Calculated properties

## titanium mononitride, Ni-for-Ti substitution, 1 out of 16
PBEsol+DMFT results
maximum long-time d-shell magnetic moment in the paramagnetic phase: 1.766 Bohr magnetons
largest equal-time local magnetic moment of any d shell: 1.853 Bohr magnetons

## CdHg2SeTe2 [Cm, monoclinic], neutral vacancy on the Se sublattice, 36-atom supercell, elemental reference states
vdW-DF3-opt1 results
remark: doubtful: it includes the strain energy of another functional's geometry
defect formation energy: 1.67 eV

## Pb2CdS3 [Immm, orthorhombic], (001) facet, t_film = 6.1 Å
LAK results
CBM depth below vacuum: 4.29 eV

## Ga2TeS [P-3m1, trigonal]
rev-vdW-DF2 results
cell volume per atom: 26.1 Å^3/atom

## MgTbNi [Cmcm, orthorhombic]
HSE06 results
electronic density of states near the Fermi level (within about 0.2 eV): 0.496 states/eV per atom
spin polarisation near the Fermi level: -1.75 %
largest atomic spin magnetic moment: 6.093 Bohr magnetons

## SnSi7 [P21/m, monoclinic], Ga-for-Sn substitution, 1 out of 8
rVV10 results
electronic density of states near the Fermi level (within about 0.4 eV): 0.129 states/eV per atom

## Pt3Pd7 [P-1], In substituting for Pd (site 1 of 4), 1 in 21
PBEsol results
electronic density of states near the Fermi level (within about 0.4 eV): 1.486 states/eV per atom

## LiAg3I4 [I-42m, tetragonal], neutral Li on the Ag site (site 1 of 2), 32-atom supercell, elemental reference states
HSE06 results
remark: doubtful: it includes the strain energy of another functional's geometry
defect formation energy: -1.89 eV

## Ni3Sb [I4/mmm]
PBEsol results
electronic density of states near the Fermi level (within about 0.2 eV): 0.533 states/eV per atom
polycrystalline shear modulus in the Voigt-Reuss-Hill approximation: 80.56 GPa
Young's modulus E in the Hill approximation: 211.9 GPa
elastic stiffness constant C11: 282.9 GPa
elastic stiffness constant C12: 153.2 GPa
elastic stiffness constant C13: 143.7 GPa

## V3Mo [Fm-3m, cubic], Nb-for-Mo substitution, 1 out of 8
r2SCAN+D3(BJ) results
energy of substitution: 0.55 eV

## InGa4NAs4 [R3m, rhombohedral]
PBEsol results
heat of formation: -0.21 eV per atom

## Pd8SbP2 [C2/m, monoclinic], (100) facet, t_film = 3.5 Å
r2SCAN+SOC results
electronic density of states near the Fermi level (within about 0.2 eV): 0.735 states/eV per atom

## SrLaIn, film, in (10-10) orientation,, approximately 10 Å thick
TASK results
work function: 2.75 eV

## Au4Ag3Al [P4/mmm, tetragonal]
rMS-RPBEl results
remark: doubtful: it includes the strain energy of another functional's geometry
heat of formation: -0.18 eV per atom

## Ni5Ga4Al [P4/mmm, tetragonal]
MACE-MPA-0 (machine-learned potential) results
cell volume per atom: 12.3 Å^3/atom

## Sc4InGa3N8 [P3m1]
DD-RSH-CAM results
calculated largest energy gap near the Fermi level: 2.769 eV
calculated HOMO-LUMO energy gap ΔE_HL: 2.769 eV

## Ba2BiI [R-3m, rhombohedral]
PBEsol results
cell volume per atom: 44.8 Å^3/atom

## SrYCuS3 [P21/m, monoclinic], (010) facet, t_film = 5.8 Å
r²SCAN results
calculated energy band gap: 1.37 eV

## Au3Ag [P63/mmc], (0001) surface, 4.8 Å film
r²SCAN results
remark: doubtful
work function: 5.23 eV

## YAgS2 [C2/m, monoclinic], neutral vacancy on the Y sublattice, 32-atom supercell, elemental reference states
r²SCAN results
defect formation energy: 9.03 eV

## MgCrGaS4 [Imma, orthorhombic], neutral Ga on the Cr site, 28 atoms per supercell
LDA results
net magnetic moment of the simulation cell (spin only): 9 Bohr magnetons
largest atomic spin magnetic moment: 2.665 Bohr magnetons

## 2H-niobium disulphide [P63/mmc, hexagonal], P-for-S substitution, 25% P doping
r2SCAN+rVV10 results
electronic density of states near the Fermi level (within about 0.4 eV): 0.492 states/eV per atom

## FePd9Sn2 [P4/mmm, tetragonal], neutral H interstitial, 24-atom supercell, elemental reference states
r²SCAN results
remark: doubtful: it includes the strain energy of another functional's geometry
defect formation energy: -0.13 eV

## Au2AgTe4 [C2/c, monoclinic], neutral vacancy on the Ag sublattice, 28-atom supercell, elemental reference states
HSE06 results
remark: doubtful: it includes the strain energy of another functional's geometry
defect formation energy: 1.04 eV

## SrAu3Ge [C2/m], neutral Sr vacancy, 30-atom cell
PBEsol results
remark: doubtful: the average over energy may be far from the value at the Fermi level itself, and can even change the other way
electronic density of states near the Fermi level (within about 0.4 eV): 0.336 states/eV per atom

## Sr2Ir3AgSn4 [P-4m2, tetragonal], Cd-for-Ag substitution, 1 out of 4
BEEF-vdW results
remark: doubtful: it includes the strain energy of another functional's geometry
energy of substitution: 0.27 eV

## YIr3 [C2/m, monoclinic], neutral H interstitial, 36 atoms per supercell
HISS results
electronic density of states near the Fermi level (within about 0.4 eV): 0.556 states/eV per atom

## MnCu3Al4 [P4/mmm], (110) surface, 8.2 Å film
PBEsol results
surface formation energy: 1.34 J/m^2

## Y6As5S [C2/m], neutral Y vacancy (site 2 of 2), 36-atom cell
HSE06 results
electronic density of states near the Fermi level (within about 0.4 eV): 0.087 states/eV per atom

## antifluorite dimagnesium germanide, Hf-for-Mg substitution, 1 out of 16
PBEsol results
remark: doubtful: the moment doesn't fit the electron count, so bands are partly filled on this k-mesh
calculated largest energy gap near the Fermi level: 0.353 eV
calculated HOMO-LUMO energy gap ΔE_HL: 0.000 eV
lab value: undoped Mg2Ge (antifluorite, Fm-3m): band gap 0.54 eV (298 K)

## Ta5W [P4/mmm, tetragonal]
r²SCAN results
a-axis length: 3.268 Å
unit cell dimension c: 9.902 Å
ρ_calc: 17.09 g/cc
mean distance to the closest neighbouring atom: 2.820 Å
minimum nearest-neighbour distance: 2.795 Å

## LaScIn [P4/nmm, tetragonal], (100) facet, t_film = 9.4 Å
LDA results
remark: doubtful: the cells may differ in a second way, such as a distortion that only some of them made, so their differences needn't come from the stated change
electronic density of states near the Fermi level (within about 0.2 eV): 1.455 states/eV per atom